First-principles data

When Fe8Co3Ni [C2/m] is calculated with PBEsol, the volume is 11 Å³ per atom.
When Zr2PdSi2 [Immm] is calculated with LDA, the volume is 16 Å³ per atom.
When Zr2PdBi3 [P-4m2] is calculated with r²SCAN+SOC, the volume is 24 Å³ per atom.
We ran HSE06 on AuAl [P4/nmm] and found that its volume is 17 Å³ per atom.